{"compound": "the reaction Ru(C2H5)Cp(CO)2* → Ru(CH3CH)Cp(CO)2* + H* on Ru(10-15) precovered with 8.9 O per nm²", "system": "1.69 nm² cell", "method": "r²SCAN+rVV10//rev-vdW-DF2", "remark": "the same calculation in rev-vdW-DF2 missed its lab check on clean surfaces' barriers; the layer has a lower arrangement that the search missed; the layer rearranges into a higher form than its reference, and a lower one may exist; the search may have missed a lower arrangement of the layer; it binds differently on the clean surface", "ΔETS relative to the clean surface (gas-phase reference for both) [eV]": 2.11}
{"compound": "Co", "space_group": "Fm-3m", "system": "Cu-O pair (Cu on Co's site and interstitial O), 108-site supercell, 3.95 Å apart, sharing 1 host neighbour, O beside 6 Co", "method": "r2SCAN", "V_rel(pair) − ΣV_rel(isolated defects) [Å3]": 0.2, "maximum host-atom displacement [Å]": 0.17, "partial charge on copper from Bader analysis [e]": -0.15, "minimum Cu-Co distance [Å]": 2.42, "displacement of Cu from the ideal lattice site [Å]": 0.03, "partial charge on oxygen from Bader analysis [e]": -1.16}
{"compound": "gaseous VO(OEt)3", "system": "name: triethoxooxovanadium", "method": "G0W0@ωB97X-D3(BJ)//ωB97X-D3(BJ)", "remark": "not checked against measurements", "BE of occupied level 1 (levels counted from the highest, degeneracies grouped) [eV]": 10.0, "BE of occupied level 2 (levels counted from the highest, degeneracies grouped) [eV]": 10.5, "BE of occupied level 3 (levels counted from the highest, degeneracies grouped) [eV]": 11.1, "BE of occupied level 4 (levels counted from the highest, degeneracies grouped) [eV]": 11.6, "BE of occupied level 5 (levels counted from the highest, degeneracies grouped) [eV]": 12.3, "BE of occupied level 6 (levels counted from the highest, degeneracies grouped) [eV]": 13.1}
{"compound": "pre-reaction complex of the gas-phase ligand exchange NiCl2 + Al(C2H5)3 → Ni(C2H5)Cl + Al(C2H5)2Cl", "system": "triplet state", "method": "ωB97X-D3(BJ)", "ΔS(298 K, 1 bar) relative to separated reactants [J/(mol K)]": -139.3, "r_Ni–Al (extra reactant–reactant bond) [Å]": 2.52, "Mayer bond order (MBO) of the additional Ni–Al bond linking the reactants": 0.27, "sum of Hirshfeld charges on the atoms of the first reactant [e]": -0.28, "net unpaired spin population on the atoms from the first reactant": 1.05}